First-principles data

## YNi$_4$GaAl$_2$ (space group R$\bar{3}$m, no. 166)
HSE06 results
bulk modulus B: 124 GPa

## NaAlSe$_2$ (space group I$\bar{4}$2d, no. 122)
PBEsol results
bulk modulus B: 29 GPa

## LaFI$_2$ (space group R3m, no. 160)
SevenNet-0+D3(BJ) (machine-learned potential) results
bulk modulus B: 20 GPa

## Sc4AgNi2Mg (space group R-3m)
r2SCAN results
bulk modulus B: 87 GPa

## La2NiCuGe4 (space group Amm2)
SevenNet-0 (machine-learned potential) results
bulk modulus B: 92 GPa

## Hf3TaSn2 (space group P-3m1), on the lattice of Ti3TaSn2
PBEsol results
bulk modulus B: 229 GPa

## Zr3Mn2Pd (space group P4/mmm)
MACE-MPA-0 (machine-learned potential) results
bulk modulus B: 118 GPa

## Hf$_4$NbN$_4$ (space group I4/m, no. 87)
PET-OMAD-S (machine-learned potential) results
bulk modulus B: 234 GPa

## Gd$_2$Rh$_3$Al (space group R$\bar{3}$m, no. 166)
PBEsol results
bulk modulus B: 139 GPa

## YCuGeS$_3$ (space group P2$_1$/m, no. 11), on the lattice of YCuSnS3
PBEsol results
bulk modulus B: 38 GPa

## NiAs-type BaO (space group P63/mmc)
LDA results
bulk modulus B: 83 GPa
experiment: BaO (Fm-3m): bulk modulus 68.5 GPa

## SrPdF$_6$ (space group R$\bar{3}$, no. 148)
HSE06 results
bulk modulus B: 9 GPa

## LiPtPd2 (space group P4/mmm)
HSE06 results
bulk modulus B: 145 GPa

## Ti$_4$MnAu$_3$ (space group P4/mmm, no. 123)
MACE-MPA-0 (machine-learned potential) results
bulk modulus B: 127 GPa

## InGaS2 (space group P3m1), on the lattice of InGaSe2
MACE-MPA-0+D3(BJ) (machine-learned potential) results
bulk modulus B: 14 GPa

## IrCo$_5$ (space group P$\bar{6}$2m, no. 189)
MACE-MPA-0 (machine-learned potential) results
bulk modulus B: 212 GPa